RPBE//r2SCAN+rVV10 predicts that the etch reaction SrF2(s) + Hacnac(g) → SrF(acnac)(g) + HF(g) (acnac = 4-iminopent-2-en-2-olate) of SrF2 bulk phase in Fm-3m (remark: only r2SCAN+rVV10 has a lab check's verdict) has an energy of the overall reaction per atom removed of 3.37 eV.
RPBE//r2SCAN+rVV10 gives the etch reaction ZnF2(s) + NH3(g) → ZnF2(NH3)(g) of ZnF2 bulk phase in P42/mnm (remark: only r2SCAN+rVV10 has a lab check's verdict) an energy of the overall reaction per atom removed of 0.61 eV.
ωB97M-V//r2SCAN+rVV10 predicts that the reaction In* + 3 F* + Ga(NMe2)3(g) → In vacancy + InF2(NMe2)(g) + GaF(NMe2)2(g) at a top In atom (originally bonded to 6 F) on InF3(01-12) surface (surface unit cell of 1.17 nm²) (remark: r2SCAN+rVV10 missed its lab check on which materials etch) has an energy of the overall reaction per atom removed of 4.56 eV.
HSE06-D3(BJ)//r2SCAN+rVV10 gives the etch reaction 1/2 In2O3(s) + 3 HCl(g) + 2 NH3(g) → InCl3(NH3)2(g) + 1.5 H2O(g) of In2O3 bulk phase in Ia-3 (remark: only r2SCAN+rVV10 has a lab check's verdict) an energy of the overall reaction per atom removed of -2.51 eV.
ωB97M-V//r2SCAN+rVV10 gives the etch reaction SnF4(s) + H(Me2amd)(g) → SnF3(Me2amd)(g) + HF(g) (Me2amd = N,N'-dimethylacetamidinate) of SnF4 bulk phase in I4/mmm (remark: only r2SCAN+rVV10 has a lab check's verdict) an energy of the overall reaction per atom removed of 1.31 eV.
rev-vdW-DF2//r2SCAN+rVV10 predicts that the reaction Hf* + 4 F* + NH3(g) → Hf vacancy + HfF4(NH3)(g) at a top Hf atom (originally bonded to 6 F) on a-HfF4 (surface unit cell of 1.39 nm²) (remark: not checked against measurements; one site of one small amorphous model) has an energy of the overall reaction per atom removed of 1.24 eV.
ωB97M-V//r2SCAN+rVV10 predicts that the reaction Al* + 3 F* + SiBr4(g) → Al vacancy + AlF2Br(g) + SiFBr3(g) at a top Al atom (originally bonded to 5 F) on α-AlF3(01-12) at its fivefold site (1.92 nm² cell) (remark: r2SCAN+rVV10 missed its lab check on which materials etch) has an energy of the overall reaction per atom removed of 5.14 eV.
HSE06-D3(BJ)//r2SCAN+rVV10 gives the reaction Li* + F* + CH3CN(g) → Li vacancy + LiF(CH3CN)(g) at a top Li atom (originally bonded to 5 F) on LiF(100) surface (surface unit cell of 1.18 nm²) (remark: not checked against measurements) an energy of the overall reaction per atom removed of 3.36 eV.
rev-vdW-DF2//r2SCAN+rVV10 gives the reaction Zn* + 2 F* + PMe3(g) → Zn vacancy + ZnF2(PMe3)(g) at a top Zn atom (originally bonded to 4 F and 1 O) on surface-fluorinated wurtzite ZnO(10-10), θ(F) = 11.9 nm⁻² (surface unit cell of 1.34 nm²) (remark: not checked against measurements; the surface is metastable, as it has a lower form) an energy of the overall reaction per atom removed of 1.28 eV.
ωB97M-V//r2SCAN+rVV10 predicts that the reaction Al* + 3 HCl(g) + 2 CO(g) → Al vacancy holding 3 H + AlCl3(CO)2(g) at a top Al atom (originally bonded to 3 O) on bare amorphous Al2O3 (1.11 nm² cell) (remark: not checked against measurements; one patch of a glass that a learned potential made) has an energy of the overall reaction per atom removed of -2.65 eV.
ωB97M-V//r2SCAN+rVV10 predicts that the reaction Hf* + 4 Hacac(g) → Hf vacancy holding 4 H + Hf(acac)4(g) at a top Hf atom (originally bonded to 6 O) on clean monoclinic HfO2(-111) surface (surface unit cell of 1.31 nm²) (remark: r2SCAN+rVV10 missed its lab check on which materials etch) has an energy of the overall reaction per atom removed of -2.66 eV.
HSE06-D3(BJ)//r2SCAN+rVV10 gives the reaction Zr* + 4 F* + 2 HCOOH(g) → Zr vacancy + ZrF2(HCOO)2(g) + 2 HF(g) at a top Zr atom (originally bonded to 6 F) on β-ZrF4(100) slab (surface unit cell of 1.54 nm²) (remark: r2SCAN+rVV10 missed its lab check on which materials etch) an energy of the overall reaction per atom removed of 3.53 eV.
RPBE//r2SCAN+rVV10 predicts that the reaction Al* + 3 F* + HBr(g) → Al vacancy + AlF2Br(g) + HF(g) at a top Al atom (originally bonded to 4 F and 2 O) on a-AlOF (on a reconstructed surface, cell area 1.39 nm²) (remark: r2SCAN+rVV10 missed its lab check on which materials etch; one site of one small amorphous model) has an energy of the overall reaction per atom removed of 3.23 eV.
r2SCAN+rVV10 predicts that the reaction Mg* + 2 F* + CO(g) → Mg vacancy + MgF2(CO)(g) at a top Mg atom (originally bonded to 5 F) on MgF2(110) surface (surface unit cell of 1.58 nm²) (remark: not checked against measurements) has an energy of the overall reaction per atom removed of 5.72 eV.
RPBE//r2SCAN+rVV10 predicts that the reaction La* + 3 F* + 2 HCl(g) → La vacancy + LaFCl2(g) + 2 HF(g) at a top La atom (originally bonded to 9 F) on LaF3(0001) surface (surface unit cell of 1.33 nm²) (remark: r2SCAN+rVV10 missed its lab check on which materials etch) has an energy of the overall reaction per atom removed of 3.21 eV.
ωB97M-V//r2SCAN+rVV10 predicts that the etch reaction ZrF4(s) + HNMe2(g) → ZrF3(NMe2)(g) + HF(g) of ZrF4 bulk phase in C2/c (remark: only r2SCAN+rVV10 has a lab check's verdict) has an energy of the overall reaction per atom removed of 3.77 eV.
RPBE//r2SCAN+rVV10 predicts that the reaction Y* + 3 F* + 2 NH3(g) → Y vacancy + YF3(NH3)2(g) at a top Y atom (originally bonded to 8 F) on YF3(010) surface (surface unit cell of 1.66 nm²) (remark: not checked against measurements) has an energy of the overall reaction per atom removed of 1.61 eV.
rev-vdW-DF2//r2SCAN+rVV10 predicts that the reaction Zn* + 2 Cl* + en(g) → Zn vacancy + ZnCl2(en)(g) (en = ethylenediamine) at a top Zn atom (originally bonded to 4 Cl) on δ-ZnCl2(100) surface (surface unit cell of 1.82 nm²) (remark: not checked against measurements) has an energy of the overall reaction per atom removed of 0.69 eV.
ωB97M-V//r2SCAN+rVV10 gives the reaction La* + 3 Hacac(g) → La vacancy holding 3 H + La(acac)3(g) at a top La atom (originally bonded to 6 O) on adsorbate-free hexagonal La2O3(0001) surface (surface unit cell of 1.20 nm²) (remark: r2SCAN+rVV10 missed its lab check on which materials etch) an energy of the overall reaction per atom removed of -2.03 eV.
HSE06-D3(BJ)//r2SCAN+rVV10 gives the reaction Hf* + 4 F* + Hhfac(g) → Hf vacancy + HfF3(hfac)(g) + HF(g) at a top Hf atom (originally bonded to 6 F) on amorphous HfOF2 (1.39 nm² cell) (remark: r2SCAN+rVV10 missed its lab check on which materials etch; one site of one small amorphous model) an energy of the overall reaction per atom removed of 2.43 eV.
HSE06-D3(BJ)//r2SCAN+rVV10 predicts that the etch reaction ScF3(s) + HCOOH(g) → ScF2(HCOO)(g) + HF(g) of ScF3 bulk phase in Pm-3m (remark: only r2SCAN+rVV10 has a lab check's verdict) has an energy of the overall reaction per atom removed of 3.32 eV.
RPBE//r2SCAN+rVV10 predicts that the etch reaction CuCl2(s) + N2H4(g) → CuCl2(N2H4)(g) of CuCl2 bulk phase in C2/m (remark: only r2SCAN+rVV10 has a lab check's verdict) has an energy of the overall reaction per atom removed of -0.45 eV.
r2SCAN+rVV10 predicts that the reaction Ca* + 2 Hacac(g) → Ca vacancy holding 2 H + Ca(acac)2(g) at a top Ca atom (originally bonded to 5 O) on clean CaO(100) (surface unit cell of 1.37 nm²) (remark: this method missed its lab check on which materials etch) has an energy of the overall reaction per atom removed of -0.53 eV.
r2SCAN+rVV10 gives the reaction Hf* + 4 Cl* + iPrOH(g) → Hf vacancy + HfCl3(OiPr)(g) + HCl(g) at a top Hf atom (originally bonded to 4 O and 3 Cl) on chlorinated monoclinic HfO2(-111) surface at a Cl coverage of 9.2 nm⁻² (surface unit cell of 1.31 nm²) (remark: this method missed its lab check on which materials etch; includes the strain of a crowded layer; may include a rearrangement of the surface) an energy of the overall reaction per atom removed of 1.51 eV.